We ran MEAM (force field) on the (101) surface of Co4NiAl5 in P4/mmm (11.0 Å film) and found that its surface energy per unit area is 2.0 J/m2.
We ran MACE-MPA-0 (machine-learned potential) on a (1 1 0)-oriented AgP₃O₈ surface in C2/m (d_slab = 4.1 Å) and found that its surface energy per unit area is 0.2 J/m2.